When H2O adsorbed on a full inhibitor layer of octylphosphonic acid (bound by OctPO3H2 → PC8H18O3* + ½ H2; 5.4 per nm²) on bare copper(111) (slab cell with a surface area of 1.48 nm²) is calculated with rev-vdW-DF2//r2SCAN+rVV10 (remark: r2SCAN+rVV10 missed its lab check on layers' densities and losses; includes a rearrangement of the surface), the energy of molecular adsorption, with negative values meaning bound is -0.06 eV. When ZrCl4 adsorbed on a full inhibitor layer of aniline (bound by aniline + OH* → C6H6N* + H2O; 4.2 per nm²) on amorphous HfO2 with 6.7 OH per 100 Å² of surface (slab cell with a surface area of 1.19 nm²) is calculated with rev-vdW-DF2//r2SCAN+rVV10 (remark: not checked against measurements; one patch of a glass that a learned potential made), the energy of molecular adsorption, with negative values meaning bound is -0.49 eV.